When tetragonal WGeSi [I4mm] (+2.25% (100) biaxial strain) is calculated with DFT-PBEsol, the density of states within about 0.2 eV of the Fermi level is 0.234 states/eV per atom, the mean Fermi velocity is 4.628 10⁵ m/s, the energy relative to the unstrained cell is 19.39 meV/atom and the mean in-plane stress, positive in tension is 9.170 GPa.
When Fe3Ni [Fm-3m] (at 6 GPa) is calculated with DFT (LDA), the density of states within about 0.2 eV of the Fermi level is 1.310 states/eV per atom, the mean Fermi velocity is 1.871 10⁵ m/s, the spin polarisation near the Fermi level is -55.82 % and the largest spin moment on one atom is 2.545 μB.
We ran DFT (LDA) on orthorhombic NiAuSn$_8$ intermetallic [C222] and found that its density of states within about 0.2 eV of the Fermi level is 0.381 states/eV per atom.
We ran DFT (LDA) on monoclinic ScBN$_2$ [C2/m] (-2.4% (001) biaxial strain) and found that its density of states within about 0.2 eV of the Fermi level is 0.155 states/eV per atom.
We ran DFT-PBE on WRuIr2 [Pmm2] (-1% uniaxial strain along [001]) and found that its density of states within about 0.2 eV of the Fermi level is 0.623 states/eV per atom, its mean Fermi velocity is 4.809 10⁵ m/s, its energy relative to the unstrained cell is 2.382 meV/atom and its uniaxial stress, positive in tension is -5.271 GPa.
We ran r2SCAN+rVV10 on orthorhombic titanium tungsten oxide TiWO$_5$ [Amm2] and found that its density of states within about 0.2 eV of the Fermi level is 0.074 states/eV per atom.
When monoclinic niobium titanium silicide NbTi$_3$Si$_4$ [Pm] is calculated with DFT-PBE, the density of states within about 0.2 eV of the Fermi level is 0.481 states/eV per atom.
When hexagonal FeBC [P6$_3$mc] (+1% (11$\bar{2}$0) biaxial strain) is calculated with DFT-PBE, the density of states within about 0.2 eV of the Fermi level is 0.399 states/eV per atom, the spin polarisation near the Fermi level is -27.75 %, the largest spin moment on one atom is 2.576 μB, the energy relative to the unstrained cell is 1.987 meV/atom and the mean in-plane stress, positive in tension is 4.342 GPa.
We ran DFT-PBE on MnP-type nickel monogermanide (shear strain of +3% between the [100] and [010] directions) and found that its density of states within about 0.2 eV of the Fermi level is 0.328 states/eV per atom, its energy relative to the unstrained cell is 4.013 meV/atom and its shear stress is 3.116 GPa.
We ran DFT-PBE on orthorhombic BiGaTe$_2$H$_2$ [Pmm2] and found that its density of states within about 0.2 eV of the Fermi level is 0.277 states/eV per atom.
We ran DFT-r2SCAN on orthorhombic barium strontium ruthenium oxide BaSrRu$_2$O$_6$ [Imm2] (-2% (001) biaxial strain) and found that its density of states within about 0.2 eV of the Fermi level is 0.218 states/eV per atom, its spin polarisation near the Fermi level is -91.15 % and its largest spin moment on one atom is 1.055 μB.
We ran WC on rock-salt ZrN [Fm-3m] and found that its density of states within about 0.2 eV of the Fermi level is 0.325 states/eV per atom and its mean Fermi velocity is 10.39 10⁵ m/s.
We ran PBE+D3(BJ) on tetragonal strontium copper tin oxide SrCuSnO$_4$ [I4mm] (remark: doubtful) and found that its density of states within about 0.2 eV of the Fermi level is 0.140 states/eV per atom.
When HfTiSi4 [F222] is calculated with optB88-vdW, the density of states within about 0.2 eV of the Fermi level is 0.343 states/eV per atom.
We ran DFT-PBE on trigonal niobium molybdenum nitride NbMoN$_2$ [P$\bar{3}$m1] (+1.6% (0001) biaxial strain) and found that its density of states within about 0.2 eV of the Fermi level is 0.421 states/eV per atom, its mean Fermi velocity is 5.574 10⁵ m/s, its energy relative to the unstrained cell is 10.27 meV/atom and its mean in-plane stress, positive in tension is 9.708 GPa.
We ran DFT-PBE on tetragonal hafnium titanium nitride Hf$_3$TiN$_4$ [I4/mmm] (-1.2% (001) biaxial strain) and found that its density of states within about 0.2 eV of the Fermi level is 0.349 states/eV per atom, its energy relative to the unstrained cell is 6.998 meV/atom and its mean in-plane stress, positive in tension is -8.389 GPa.
We ran DFT-PBE on tetragonal titanium iron palladium silicide TiFePdSi$_2$ [I$\bar{4}$m2] (same cell size and shape as ZrFePdSi$_2$) and found that its density of states within about 0.2 eV of the Fermi level is 0.714 states/eV per atom.
When cubic Li$_2$PdAu intermetallic [Fm$\bar{3}$m] is calculated with PBEsol+SOC, the density of states within about 0.2 eV of the Fermi level is 0.224 states/eV per atom and the mean Fermi velocity is 10.19 10⁵ m/s.
We ran DFT-PBE on TiPdZn2 [Fm-3m] and found that its density of states within about 0.2 eV of the Fermi level is 0.538 states/eV per atom and its mean Fermi velocity is 3.059 10⁵ m/s.
When a 2D slab of copper tin oxide CuSnO$_2$ is calculated with DFT-r2SCAN (remark: doubtful), the density of states within about 0.2 eV of the Fermi level is 0.211 states/eV per atom.
We ran optB88-vdW on orthorhombic TiNi$_2$Zn intermetallic [Pmmm] and found that its density of states within about 0.2 eV of the Fermi level is 0.813 states/eV per atom, its mean Fermi velocity is 3.182 10⁵ m/s, its shear modulus (Hill average) is 58.01 GPa, its Young's modulus (Hill average) is 156.7 GPa, its Poisson's ratio (Hill average) is 0.351 and its longitudinal speed of sound in a polycrystal is 5.762 km/s.
We ran rSCAN on β-NiMn and found that its density of states within about 0.2 eV of the Fermi level is 0.533 states/eV per atom, its spin polarisation near the Fermi level is -40.60 % and its largest spin moment on one atom is 3.833 μB.
We ran DFT-PBE on rhombohedral titanium niobium carbide Ti$_3$NbC$_4$ [R$\bar{3}$m] (same cell size and shape as Zr$_3$NbC$_4$) and found that its density of states within about 0.2 eV of the Fermi level is 0.311 states/eV per atom.
Experiment gives CsCuCl3 (phase not stated) an ordered moment of 0.58 μB (for Cu, 4.2 K, neutron diffraction). When high-temperature hexagonal CsCuCl3 [P63/mmc] is calculated with PW91, the density of states within about 0.2 eV of the Fermi level is 0.824 states/eV per atom, the spin polarisation near the Fermi level is -97.98 % and the largest spin moment on one atom is 0.531 μB.